Simulation summary

Task: estimate the PBEsol+DMFT result for orthorhombic Mn1 Te1 (Cmc2₁, orthorhombic).
Answer: theoretical band gap Eg 2.66 eV
In the lab, Mn1 Te1 (B8, P63/mmc) shows an optical gap of 1.3 eV.

Q: What does DFT-PBEsol give for monoclinic Li4 S3 Se3 Zr2 (Cm, monoclinic) (remark: doubtful)?
A: The cell angle beta (conventional cell) is 95.74 deg.